First-principles data

formula; symmetry; system; method; remark; result
ZrTiSe2S2; Cmmm, orthorhombic; -; SCAN; -; electronic DOS in a window of about ±0.4 eV centered on the Fermi energy 0.151 states/eV per atom
C15 ZrV2; Fd-3m; Nb substituting for Zr, 1 in 8; DFT-PBEsol; -; electronic DOS in a window of about ±0.4 eV centered on the Fermi energy 1.615 states/eV per atom
Sr3Ca5In2Bi2; Fmm2, orthorhombic; -; DFT-r2SCAN; -; "electronic DOS in a window of about ±0.4 eV centered on the Fermi energy 0.580 states/eV per atom; mixing enthalpy with respect to P4mm Ca4InBi and P4mm Sr4InBi -21.44 meV atom⁻¹"
ordered Ta0.5Nb0.5N; Imm2, orthorhombic; -; DFT-r2SCAN; -; electronic DOS in a window of about ±0.4 eV centered on the Fermi energy 0.064 states/eV per atom
Sr2Ni2SiGe; Pmm2, orthorhombic; iron substituting for nickel (FeNi) (next to 2 Ge and 1 Si), 25% Fe substitution; DFT-PBE; -; "electronic DOS in a window of about ±0.4 eV centered on the Fermi energy 0.776 states/eV per atom; spin polarisation of the electronic states near the Fermi level 3.62 %; total spin moment per cell 1.433 μB; largest local magnetic moment (spin contribution) 2.399 μB"
VMo3N4; P-3m1, trigonal; titanium substituting for vanadium (Ti_V), substituted fraction x = 1/4; PW91; -; electronic DOS in a window of about ±0.4 eV centered on the Fermi energy 0.433 states/eV per atom
E-phase TiNiSi; -; -; DFT-PBE; doubtful: the average over energy may be far from the value at the Fermi level itself, and can even change the other way; electronic DOS in a window of about ±0.4 eV centered on the Fermi energy 0.528 states/eV per atom
Zr2N; P4_2/mnm, tetragonal; -; AM05; -; electronic DOS in a window of about ±0.4 eV centered on the Fermi energy 0.503 states/eV per atom
HfSeTe; P-6m2; -; DFT-PBEsol; -; electronic DOS in a window of about ±0.4 eV centered on the Fermi energy 0.449 states/eV per atom
ordered Zr0.5Ti0.5C; P4/mmm, tetragonal; neutral carbon-site vacancy (VC) (next to 2 Ti and 4 Zr), periodic cell with 32 atoms; DFT-r2SCAN; -; electronic DOS in a window of about ±0.4 eV centered on the Fermi energy 0.197 states/eV per atom
TiMoS2Se2; P3m1, trigonal; bismuth substituting for titanium (BiTi), substituted fraction x = 1/4; DFT (LDA); -; electronic DOS in a window of about ±0.4 eV centered on the Fermi energy 0.324 states/eV per atom
Li2Mg3As2S; P4/mmm, tetragonal; -; revPBE+D3(BJ); -; electronic DOS in a window of about ±0.4 eV centered on the Fermi energy 0.177 states/eV per atom
FeCo3Si4; R3, rhombohedral; -; DFT (LDA); doubtful; "electronic DOS in a window of about ±0.4 eV centered on the Fermi energy 0.569 states/eV per atom; spin polarisation of the electronic states near the Fermi level -16.94 %"
TaNbAsP; Imm2, orthorhombic; neutral niobium-site vacancy (VNb), periodic cell with 36 atoms; DFT-PBEsol; -; electronic DOS in a window of about ±0.4 eV centered on the Fermi energy 0.394 states/eV per atom
Ta3AlC2; P63/mmc; -; DFT-r2SCAN; -; electronic DOS in a window of about ±0.4 eV centered on the Fermi energy 0.181 states/eV per atom
Fe2CoNi2; Cm, monoclinic; manganese substituting for iron (MnFe) (next to 2 Co, 4 Fe and 6 Ni), 7.14% Mn substitution; DFT-PBE; doubtful: the average over energy may be far from the value at the Fermi level itself, and can even change the other way; electronic DOS in a window of about ±0.4 eV centered on the Fermi energy 1.064 states/eV per atom
Sn2Si3C4Ge; Cm, monoclinic; arsenic substituting for carbon (AsC) (next to 4 Sn), substituted fraction x = 1/12; DFT-PBEsol; -; electronic DOS in a window of about ±0.4 eV centered on the Fermi energy 0.164 states/eV per atom
Si5C2Ge2Sn; R3m, rhombohedral; boron substituting for carbon (BC) (site 1 of 2), 16.7% B substitution; DFT (LDA); -; electronic DOS in a window of about ±0.4 eV centered on the Fermi energy 0.165 states/eV per atom
ZrSnSe4; C2/m, monoclinic; neutral tin-on-zirconium antisite defect (SnZr), periodic cell with 36 atoms; PBE+D3(BJ); doubtful; electronic DOS in a window of about ±0.4 eV centered on the Fermi energy 0.250 states/eV per atom
CuZnO2; P3m1, trigonal; fluorine substituting for oxygen (FO) (next to 3 Cu and 1 Zn), substituted fraction x = 1/18; DFT-PBEsol; doubtful: the average over energy may be far from the value at the Fermi level itself, and can even change the other way; electronic DOS in a window of about ±0.4 eV centered on the Fermi energy 0.726 states/eV per atom
ThRu2Ge2; I4/mmm; neutral Th vacancy, 25-atom cell; DFT-PBEsol; -; electronic DOS in a window of about ±0.4 eV centered on the Fermi energy 0.559 states/eV per atom
RuCuAl4; R-3m, rhombohedral; -; rev-vdW-DF2; -; electronic DOS in a window of about ±0.4 eV centered on the Fermi energy 0.387 states/eV per atom
NbRuAl2; I-4m2, tetragonal; copper substituting for ruthenium (CuRu), substituted fraction x = 1/8; DFT-PBEsol; -; electronic DOS in a window of about ±0.4 eV centered on the Fermi energy 0.551 states/eV per atom
Sr4InBi; P4mm, tetragonal; -; DFT-PBE; doubtful; electronic DOS in a window of about ±0.4 eV centered on the Fermi energy 0.764 states/eV per atom